Compound; Case; Method; Remark; Result
unsupported 6-cation-layer ZrO₂ (101) slab cleaved from the tetragonal P42/nmc phase; both faces clean, 1 O vacancy and 2 substitutional In (Zr site, mid-film) per 45 Å² cell, (hkl) in the 3.6 × 3.6 × 5.2 Å setting; one-shot HSE06 on r2SCAN+rVV10 orbitals and geometries; "not checked against measurements; the doped film is only metastable; includes a rearrangement of a face"; dopant solution energy per In atom, bixbyite In₂O₃ consumed and monoclinic ZrO₂ released 0.624 eV per In
freestanding HfO₂ membrane with (001) faces and 6 cation layers, derived from the monoclinic P21/c polymorph; (2×1) slab cell, clean, 2 In-for-Hf substitution and 1 V_O per 53 Å² surface unit cell, dopants at the slab centre; one-shot HSE06 on r2SCAN+rVV10 orbitals and geometries; not checked against measurements; dopant solution energy per In atom, bixbyite In₂O₃ consumed and monoclinic HfO₂ released 1.012 eV per In